DFT results

- clean InN (10-10) facet, reaction AlCl3(g) → AlCl2* + Cl* (dissociative adsorption; AlCl2 goes to the N atom and Cl to the In atom) at two top atoms that face each other across a trough (bare In and bare N), lateral cell area of 1.61 nm²: r²SCAN+rVV10 (remark: this method missed its lab check on barriers) transition-state energy relative to the adsorbed state 0.42 eV, transition-state energy relative to the separated reactants -3.40 eV, reverse barrier 0.59 eV